Simulation summary

r²SCAN+U run on AlFeN₂F₆ [Ima2] finished: calculated band gap = 4.1 eV
HSE06 run on TlI [R3̄] finished: calculated band gap = 2.8 eV [measured: TlI (Cmcm): band gap = 2.8 eV]
PBE0 run on CuMn₂Ti₂O₁₀H₄ [P2₁/c] finished: calculated band gap = 4.2 eV
HSE06 run on AgAlCl4 [I-4] finished: calculated band gap = 5.2 eV
HSE06 run on Au₂BrCl [I4₁md] finished: calculated band gap = 2.3 eV
DD-r²SCANH with spin-orbit coupling run on RbCs₂Cl₃ [P3̄m1] finished: calculated band gap = 8.5 eV
r²SCAN+rVV10 run on NdPmN2 [R-3m] (remark: 4f levels left out) finished: calculated band gap = 0.1 eV
HSEsol run on Al₂LiNaSe₄ [Pm] finished: calculated band gap = 2.8 eV
HSE06 run on SrSiF₆ [P4₂/mcm] finished: calculated band gap = 9.8 eV
r²SCAN+rVV10 run on Ti₂N₂IF [C2/c] finished: calculated band gap = 0.9 eV
r2SCAN run on B₂O₃ [I2₁3] finished: calculated band gap = 6.8 eV [measured: B2O3 (phase not stated): band gap = 9.0 eV]
G0W0 with spin-orbit coupling run on LuTlO₂ [R3̄m] finished: calculated band gap = 1.8 eV
HSE06 run on TiLi₂S₃ [C2/m] finished: calculated band gap = 1.6 eV
HSE06 run on Zn₂Ca₃Li₂As₄ [P3̄m1] finished: calculated band gap = 1.0 eV
HSE06 run on In₂CaS₄ [R3̄m] finished: calculated band gap = 1.6 eV [measured: In2CaS4 (Fd-3m): band gap = 1.98 eV]
HSE06 run on NbCrMg₂O₆ [R3] finished: calculated band gap = 4.1 eV